{"formula": "Cs2TlInF6", "sg": "Fm-3m", "xc": "PET-MAD-S 1.6 (machine-learned potential)", "remark": "doubtful: the cell and its end members may not have kept one structure", "mixing energy relative to CsTlF3 and CsInF3 in the Fm-3m structure [meV atom⁻¹]": -181.4}